Calculated properties

Task: estimate the DFT (r2SCAN) result for Bi2PtSe2 (P1).
Answer: atomic volume 27.1 Å^3/atom

Q: What does DFT (r2SCAN) give for monoclinic Mn3Al2Si4 (C2, no. 5)?
A: The atomic volume is 11.8 Å^3/atom.

Task: estimate the DFT-PBEsol result for triclinic Bi2Zr6O15 (P-1, no. 2).
Answer: atomic volume 12.8 Å^3/atom

Task: estimate the DFT (r2SCAN) result for trigonal Ti2Ga2N (P-3m1, no. 164).
Answer: atomic volume 13.6 Å^3/atom

Task: estimate the r²SCAN+rVV10 result for NaGa5S8 (Cmc21).
Answer: atomic volume 22.0 Å^3/atom

Q: What does DFT (r2SCAN) give for monoclinic Ta3Ir12Ge2 (P21/m, no. 11)?
A: The atomic volume is 15.0 Å^3/atom.

Q: What does DFT (r2SCAN) give for Ba31O30(OH)Br (P1)?
A: The atomic volume is 21.5 Å^3/atom.

Task: estimate the DFT (r2SCAN) result for orthorhombic V5Cu4 (Fmmm, no. 69).
Answer: atomic volume 12.5 Å^3/atom

Q: What does DFT (r2SCAN) give for monoclinic Hf5In2B8 (C2/m, no. 12)?
A: The atomic volume is 12.4 Å^3/atom.

Task: estimate the DFT (r2SCAN) result for hexagonal CrAlB4 (P6/mmm, no. 191).
Answer: atomic volume 8.2 Å^3/atom

Q: What does DFT (r2SCAN) give for tetragonal KCa2Ni2Os4P6 (I4/mmm, no. 139)?
A: The atomic volume is 17.0 Å^3/atom.

Q: What does r²SCAN+U+rVV10 give for rhombohedral CsNi2SiO3(AsO4) (R-3, no. 148)?
A: The atomic volume is 12.8 Å^3/atom.

Task: estimate the DFT (r2SCAN) result for tetragonal Mn2Si3 (P-4c2, no. 116).
Answer: atomic volume 12.5 Å^3/atom

Q: What does r²SCAN+U give for Mg7NiMo16O32 (Cmm2)?
A: The atomic volume is 12.1 Å^3/atom.

Q: What does DFT (r2SCAN) give for Heusler Pd2MnAl?
A: The atomic volume is 14.6 Å^3/atom.

Q: What does DFT (r2SCAN) give for rhombohedral Ta3C2 (R-3c, no. 167)?
A: The atomic volume is 12.8 Å^3/atom.